an O vacancy near the interface of orthorhombic HfO2(100) on amorphous SiO2 (5.8 Å into orthorhombic HfO2 from interface 1, site bonded to 3 Hf) was studied in TASK (remark: one site in one model; the same calculation in HSE06 missed its lab check), where its effective correlation energy U (negative for negative-U behavior), charge state +1 equals 0.50 eV, its effective correlation energy U (negative for negative-U behavior), charge state 0 equals 1.17 eV and its effective correlation energy U (negative for negative-U behavior), charge state -1 equals -0.03 eV.
tetragonal titanium aluminide in P4/mmm (L1₀, under negative hydrostatic pressure) was studied in GGA-PBEsol, where its negative pressure −P at an average linear strain of 0.8% equals 2.75 GPa, its negative pressure −P at an average linear strain of 2% equals 6.37 GPa, its negative pressure −P at an average linear strain of 4% equals 11.2 GPa, its negative pressure −P at an average linear strain of 6% equals 14.9 GPa, its negative pressure −P at an average linear strain of 8% equals 17.5 GPa and its negative pressure −P at an average linear strain of 10% equals 19.4 GPa.
Within DD-PBE0, interstitial H in amorphous In-Sn-O with an In/Sn atomic ratio of 9/1 (remark: a learned potential made the glass; not checked against measurements) is found to have a between-sample standard deviation of the +1/-1 thermodynamic transition level, with each charge state at its energetically most favorable site and the -1 state restricted to the hydride of 0.12 eV.
Within r²SCAN+rVV10, silicon and cerium co-doped HfO2, antipolar orthorhombic phase (Pbca), at 6.25% and 6.25% of cation sites, respectively (σ = 0, single SQS configuration, Hf28Si2Ce2O64) is found to have an effective coordination number of Si of 4.3, a mean bond length around Si of 1.723 Å, an effective coordination number of Hf of 6.7, a mean bond length around Hf of 2.131 Å, an effective coordination number of Ce of 6.7 and a mean bond length around Ce of 2.260 Å.
anion-doped polar o-HfO2 with 3.12% of the anion sites occupied by N and 1.56% of the O sites vacant as charge compensation ((111) film at 0% biaxial strain (Hf32O61N2 cell), homogeneous reversal with exchange of polar and spacer layer roles) was studied in r²SCAN+rVV10, where its mean anion displacement relative to the cations equals 0.552 Å and its average effective charge carried by an anion during switching equals -1.98 e.
The reaction Al-N-H* + TiCl4 → Al-N-TiCl3* + HCl (next cycle's ligand exchange; following N-H* + AlMe3 → N-AlMe2* + CH4 and then N-AlMe2* + NH3 → N-AlMe(NH2)* + CH4 and then N-AlMe(NH2)* + NH3 → N-Al(NH2)2* + CH4; the grafted Al is bonded to one N and two NH2 of the surface) on β-Si3N4(0001) with respective NH2 and NH surface densities of 6.0 and 6.0 nm⁻² (simulation box cross-sectional area: 1.50 nm2) was studied in rev-vdW-DF2//r²SCAN+rVV10 (remark: not checked against measurements), where its reactant adsorption energy (negative if bound) equals -1.91 eV, its reaction energy with reactants and products at infinite separation equals -0.74 eV, its reaction energy from isolated reactants to adsorbed products (before desorption) equals -1.09 eV and its energy cost of releasing the product molecule from the surface into the gas phase equals 0.35 eV.
Within r²SCAN+rVV10, an F atom (in C4F4; bonded to C; one of 4 alike) of reacted hexafluorobutadiene (split into 2 × F (on Al) and C4F4 (on Al)) on pristine aluminum (111) substrate (adsorbed at an areal density of 0.91/nm²) (remark: other products may be lower) is found to have a d(F–C) of 1.40 Å and a Δz above the uppermost heavy atom of the adsorbate-free surface of 2.9 Å.
Within r²SCAN, the Ta_{Hf}-Sn_{Hf} associate in baddeleyite-type hafnia (total spin moment of 1 μB in the 0 charge state and 0 μB in the -1 charge state) (remark: one charge is never the lowest (negative U); such values missed their lab check) is found to have a Franck–Condon energy EFC in final charge state 0, from the ground-state geometry of initial charge state -1 of 1.06 eV, a dimensionless Huang–Rhys coupling constant S for the defect relaxing in charge state 0 from its charge -1 geometry of 33, an effective phonon energy ħΩ in charge state 0, along the 0/-1 configuration coordinate of 26 meV, a Franck–Condon energy EFC in final charge state -1, from the ground-state geometry of initial charge state 0 of 1.03 eV, a dimensionless Huang–Rhys coupling constant S for the defect relaxing in charge state -1 from its charge 0 geometry of 22 and an effective phonon energy ħΩ in charge state -1, along the 0/-1 configuration coordinate of 39 meV.
V_O with added H near the a-Al2O3/a-InGaZnO4 interface (a-Al2O3 side of interface 2, d = 0.4 Å) was studied in r²SCAN (remark: one site in one model; the defect moves or rebonds away from this site; an unsure charge correction; a lower structure may be missing; the passivant doesn't stay bonded at the defect; its depth differs with its charge; not checked against measurements), where its detachment energy of hydrogen as a free atom when the Fermi level lies at the valence band edge of amorphous InGaZnO4 equals 4.61 eV, its binding energy with respect to atomic H (positive = exothermic binding) at EF = EV + Eg/2 of amorphous InGaZnO4 equals 3.86 eV and its binding energy of H relative to a free H atom (positive if bound), Fermi level at the CBM of amorphous InGaZnO4 equals 3.10 eV.
Within PBEsol on HSE06 geometries, Rh on Hf's site in HfZrO4 in Pc (polar orthorhombic phase, Hf and Zr in alternate (001) planes, charge 0, spin 1/2, about C1 symmetry, nucleus: Hf with 7 O at 2.02 to 2.35 Å, 3.44 Å from the atom with the most spin) (remark: hardly checked against measurements for such a metal; the isotropic part lacks core polarization) is found to have a ¹⁷⁷Hf isotropic hyperfine parameter a_iso of 3.00 MHz and a ¹⁷⁷Hf anisotropic hyperfine parameter b (A∥ = a + 2b) of 0.62 MHz.
Within ωB97X-D3(BJ), an intermediate of the gas-phase ligand exchange Hf(N(CH3)2)3Cp + BH3 → HfH(N(CH3)2)2Cp + BH2N(CH3)2 (singlet, with both the old and the new bonds) is found to have a relative entropy at 298 K and 1 bar (vs. separated reactants) of -190.7 J/(mol K), a r(Hf–B) for the extra bond linking the two reactants of 2.43 Å, a MBO of the extra Hf–B bond between the two reactants of 0.32, a r(Hf–H) for the extra bond linking the two reactants of 2.25 Å, a MBO of the extra Hf–H bond between the two reactants of 0.16 and a total Hirshfeld charge of the reactant 1 fragment of 0.21 e.
Within r²SCAN+rVV10, the 10-cation-layer free-standing (110) slab of NaCl-type ZnO (Fm-3m) (2×2 slab, coverage of 5 H2O per 51 Å² on each face) (remark: not checked against measurements) is found to have an avg. bond length (cation layer no. 1 from the surface, top/bottom avg.) of 2.067 Å, an avg. bond length (cation layer no. 2 from the surface, top/bottom avg.) of 2.109 Å, an avg. bond length (cation layer no. 3 from the surface, top/bottom avg.) of 2.125 Å, an avg. bond length (cation layer no. 4 from the surface, top/bottom avg.) of 2.130 Å and an avg. bond length (cation layer no. 5 from the surface, top/bottom avg.) of 2.130 Å.
Within r²SCAN, a Ga atom (bonded to 4 O; 2.97 Å from the defect) at an O vacancy holding one H (charge -1; as H on metal; the missing O was bonded to 2 In and 1 Ga; nearest metals Ga at 1.6 Å, In at 1.9 Å, In at 2.4 Å, In at 3.1 Å and Ga at 3.1 Å) in amorphous In-Ga-O with In:Ga = 2:1 (remark: not checked against measurements; a learned potential made the glass; metals trap two of the electrons, and in HSE06 such forms are almost never as stable as charge +1; without the cell's charged background, about 0.2 eV higher per unit of positive charge; with the core hole its sign may differ) is found to have an initial-state contribution to the Ga 1s binding energy shift from the average over Ga atoms in the defect-free film of -0.26 eV and a Ga 1s BE shift (initial state only, same atom, defective minus pristine) of -0.23 eV.
Within optB88-vdW on rev-vdW-DF2 geometries, an ordered monolayer of the carboxylic acid C9H18O2 (R-COOH → RCOO* + ½ H2, R = octyl) on bare Cu(110) (4.46 molecules per nm², 2 per cell) (remark: this kind of calculation missed its lab check; such changes were mostly too negative; noisy by about 0.05 eV; a thicker slab binds a little more weakly) is found to have a change in work function after coating (Δφ) of -0.30 eV.
Within ωB97X-D3(BJ), the gas-phase silylation Ir(hfac)(CO)2 + Si2H6 → Ir(SiH3)(CO)2 + SiH3OC(CF3)(CHC(CF3)(O)) (hfac: hexafluoroacetylacetonate) is found to have a new Ir–Si bond length in the first product of 2.30 Å, a MBO(Ir–Si) for the new bond in the first product of 1.12, a Hirshfeld partial charge on the Ir atom of the first product of -0.03 e, a Si-O distance (new bond, second product) of 1.69 Å, a Mayer bond order between the newly bonded Si and O atoms in the second product of 0.99 and a net charge on Si in the second product from Hirshfeld population analysis of 0.40 e.
Within HISS, the Sc_{Ga}-Be_{Ga} associate in gallium(III) nitride (total spin moment of 1 μB in the 0 charge state and 0 μB in the -1 charge state) (remark: from an extrapolated curve; such values missed their lab check) is found to have a Franck–Condon energy EFC in final charge state 0, from the ground-state geometry of initial charge state -1 of 1.33 eV and a dimensionless Huang–Rhys coupling constant S for the defect relaxing in charge state 0 from its charge -1 geometry of 33.